Simulation summary

Calculations on a film of Pm3̄n Mo₃Ge(110) on Pm3̄m YPd₃(110) with r2SCAN+rVV10 yield a work of separation per unit area of 4.45 J/m², a shortest distance across the interface of 2.56 Å and a contact potential of -0.57 eV.
With r²SCAN, we obtain for SrZr deposited on amorphous ZrO₂ (remark: a learned potential made the glass; this method failed a lab check: effective work function on HfO₂) an effective work function of the metal on the dielectric of 3.569 eV.